| compound | space group | case | method | remark | result | measured |
|---|---|---|---|---|---|---|
| Rb2OsO4 | I-42m | (101) surface, 15.2 Å film | sX-LDA | - | electron affinity (EA) 2.99 eV | - |
| In6P5As | C2, #5 | (100)-oriented surface, 18.8 Å thick | r2SCAN+D3(BJ)-ATM | - | IP 5.32 eV | - |
| 2H-WTe2 | - | Hf on the W site, sublattice concentration 1/8 | PBE0 | doubtful | calculated width of the largest electronic gap close to EF 0.777 eV; calculated ε(lowest unoccupied) − ε(highest occupied) 0.777 eV | WTe2 (1T'): band gap = 0.06 eV (monolayer, film, epitaxial, approximate, spin-orbit gap, STS and ARPES) |
| BeHg3S4 | P1 | In substituting for Hg (site 3 of 3), 1 in 12 | HSE06 | - | calculated width of the largest electronic gap close to EF 1.149 eV; calculated ε(lowest unoccupied) − ε(highest occupied) 0.000 eV | - |
| magnesium ruthenium gallium boride (Mg3Ru3Ga2B) | P-62m, #189 | - | HSE03 | - | electronic density of states near the Fermi level (within about 0.4 eV) 0.361 states/eV per atom | - |
| ZrPtSe2Te2 | P3m1, #156 | - | LDA | - | electronic density of states near the Fermi level (within about 0.4 eV) 0.251 states/eV per atom | - |
| Ni4Au2Ag3 intermetallic | C2/m, #12 | - | r2SCAN | - | electronic density of states near the Fermi level (within about 0.4 eV) 0.974 states/eV per atom; spin polarisation near the Fermi level -60.21 %; largest on-site spin moment 0.516 μ_B | - |
| delta-Pd2Al3 | P-3m1 | (10-10) surface, 14.6 Å film | PBEsol | - | surface formation energy 2.00 J/m2 | - |
| lithium silver manganese chloride (Li2AgMnCl6) | P1, #1 | Se on the Cl site (site 5 of 6), x_Se = 5.56% | PBEsol+DMFT | - | largest persistent d-electron local moment in the paramagnet 4.630 μ_B; maximum short-time (τ = 0) d-shell moment 4.672 μ_B | - |
| Ca2Ga3Al | Cm | - | PBEsol | - | formation energy per atom -0.49 eV atom⁻¹ | - |
| Hf3S3Se2Te | Cm, #8 | - | rev-vdW-DF2 | - | atomic volume 24.3 Å3/atom | - |
| AuCu2Zn intermetallic | - | (100) film, approx. thickness 8 Å, Hg instead of the outermost Au | SG4 | - | work function φ 4.39 eV | - |
| cesium palladium hydride (Cs3PdH5) | P4/mbm, #127 | neutral Cs monovacancy (10-fold site), 36-atom simulation cell, with respect to the elemental phases | LDA | doubtful: it includes the strain energy of another functional's geometry | energy of formation 3.07 eV | - |
| AgC2N2H4S | P-1, #2 | Cd on the Ag site, sublattice concentration 1/6 | PBEsol | - | substitutional energy 0.72 eV | - |
| Sc6Sb5Te | C2/m, #12 | (010)-oriented surface, 18.5 Å thick | PBEsol | - | surface formation energy 1.23 J/m2 | - |
| ordered Hf0.5Zr1.5N | Amm2, #38 | (010)-oriented surface, 3.8 Å thick | HSEsol | doubtful: it includes the strain energy of another functional's geometry | surface formation energy 2.35 J/m2 | - |
| barium scandium silicide (BaScSi) | P4/nmm, #129 | - | MGGAC | - | electronic density of states near the Fermi level (within about 0.2 eV) 0.975 states/eV per atom | - |
| CaAl2Se2Te2 | Cccm, #66 | - | r2SCAN | - | calculated electronic band gap 2.46 eV | - |
| Pt4S3Se3Te2 | P1 | Bi substituting for Te (site 1 of 2), 1 in 4 | HSE06+D3(BJ) | - | substitutional energy 0.39 eV | - |
| YNiSi | I41md | Cu substituting for Ni, 1 in 10 | PBEsol | - | substitutional energy 0.45 eV | - |
| Hf2IrPd intermetallic | - | (001) film, about 9 Å thick, orientation given in the ordered crystal's axes, with nickel in place of the outermost iridium | PBEsol | - | work function φ 3.95 eV | - |
| Pt3Ag5 intermetallic | P4/mmm, #123 | Cd on the Ag site (site 2 of 3), sublattice concentration 1/20 | r2SCAN | - | substitutional energy -0.57 eV | - |
| V3RuTe6 | R-3 | - | PET-OMat-S (machine-learned potential) | not the ground state | highest Gamma-point phonon wavenumber of the calculated cell 200.7 cm^-1 | - |
| titanium niobium germanide (TiNb4Ge3) | I4/mcm, #140 | (100)-oriented surface, 10.1 Å thick | HSE06 | - | electronic density of states near the Fermi level (within about 0.2 eV) 0.647 states/eV per atom | - |
| spinel CuInSnS4 | Imma, #74 | - | r2SCAN | - | a 7.428 Å; cell parameter along the b axis 7.465 Å; c lattice constant 10.51 Å | - |
| scheelite-type ScVO4 | I41/a | Te substituting for Sc, 1 in 10 | r2SCAN | - | substitutional energy 9.19 eV | - |
| Cd2Sn2PSb3 | C2 | Pb substituting for Sn, 1 in 8 | PET-OMat-S (machine-learned potential) | - | substitutional energy 0.47 eV | - |
| niobium cobalt phosphide (NbCoP) | Pnma, #62 | - | HSE06 | - | electronic density of states near the Fermi level (within about 0.4 eV) 0.494 states/eV per atom | - |
| double perovskite Ba2YSbO6 | Fm-3m, #225 | - | PBEsol | - | calculated width of the largest electronic gap close to EF 3.961 eV; calculated ε(lowest unoccupied) − ε(highest occupied) 3.961 eV | - |
| ScZr3In3 intermetallic | - | (0001) film, about 12 Å thick, orientation given in the ordered crystal's axes, with cadmium in place of the outermost indium | HSE06 | - | calculated electronic band gap 0.00 eV | - |
| calcium lanthanum telluride (Ca6LaTe8) | I4/mmm, #139 | neutral Te monovacancy (6-fold site), 30-atom simulation cell, with respect to the elemental phases | r2SCAN+SOC | doubtful: it includes the strain energy of another functional's geometry | energy of formation 2.00 eV | - |
| beryllium silver iodide (BeAg2I4) | I-42m, #121 | (101)-oriented surface, 16.7 Å thick | PBEsol | - | calculated lowest direct bandgap 2.600 eV | - |